Computed values

W–18Mo–2Re strained −0.5% glide, +1% normal was studied in PBE in a virtual crystal (remark: counted from the easy core), where its energy of the hard dislocation core equals 120 meV per b.